Computed values

1. gas-phase HBr oxidative addition at the iridium center of [Ir(acac)(CO)$_2$] affording [IrH(acac)Br(CO)$_2$], acac: acetylacetonate: ωB97X-D3(BJ) (remark: the path may end in a higher isomer of the product) Hirshfeld charge on the Ir in the product 0.23 e
2. gas-phase H$_2$S oxidative addition at the iridium center of [Ir(acac)(CO)$_2$] affording [IrH(acac)(SH)(CO)$_2$], acac: acetylacetonate: ωB97X-D3(BJ) Hirshfeld charge on the Ir in the product 0.21 e
3. gas-phase oxidative addition Ir(MeCp) + CH3CH2I → Ir(C2H5)(MeCp)I: ωB97X-D3(BJ) Hirshfeld charge on the Ir in the product 0.14 e